First-principles data

C6H6N4O2 [P-1, #2], -3% equibiaxial strain in (001)
functional: r²SCAN+D3(BJ)
remark: doubtful
electron effective mass: 2.19 m_e

RbCrS2O8 [P-3, #147], strained +3.6% in shear between [0001] and [1-100]
functional: r2SCAN
remark: doubtful
electron effective mass: 7.68 m_e

C2Br4 [P21/c], at 2 GPa
functional: HSE06+D3
electron effective mass: 1.43 m_e

Ta2NbPO10 [Cm]
functional: PBEsol
electron effective mass: 1.01 m_e

pyrite-type PtN2, -1% equibiaxial strain in (111)
functional: PBEsol
electron effective mass: 0.72 m_e

CH4N2S [P21/c, #14], pressurized to 8 GPa
functional: vdW-DF-C09
electron effective mass: 1.02 m_e

BaLaPSe [R3m, #160], same cell size and shape as SrLaPSe
functional: HSE06
electron effective mass: 0.33 m_e

K2SiAs2 [Ibam, #72]
functional: r2SCAN
electron effective mass: 0.82 m_e

Ca3In2O6 [I4/mmm, #139]
functional: r2SCAN
electron effective mass: 0.33 m_e

Cd3Mg2Se4Te [R3m, #160]
functional: r2SCAN
electron effective mass: 0.15 m_e

BaLaNO [R3m, #160], -2.4% biaxial strain parallel to (0001), zero out-of-plane strain
functional: r2SCAN
electron effective mass: 0.58 m_e

chalcopyrite CuAlS2, +0.5% equibiaxial strain in (001)
functional: r2SCAN
electron effective mass: 0.43 m_e
experiment: unstrained CuAlS2 (I-42d): electron mass 0.12 m_e (single crystal, exciton reflectivity analysis)